Computed values

WMoTe4 (Pmn21) by DFT-LDA => DOS within ~0.4 eV of EF 0.311 states/eV per atom
ordered Cd0.5Hg0.5Se (No. 156), Al dopant on a Cd site, 1 in 9 by DFT (PBEsol) => lattice constant a 4.344 Å, c-axis length 6.989 Å, mean distance between the dopant and its 4 nearest neighbours 2.447 Å, change in average atomic volume -0.424 %
BiNbO4 (No. 141) by DFT (PBEsol) => Debye temperature from elastic wave velocities 306.9 K
WMo3Se8 (Pmm2), Fe substituting for Mo (site 2 of 3), 1 in 6 by PBE+D3(BJ) => lattice constant a 3.287 Å, cell parameter along the b axis 12.67 Å, c-axis length 5.680 Å, mean distance between the dopant and its 6 nearest neighbours 2.458 Å, change in average atomic volume -0.263 %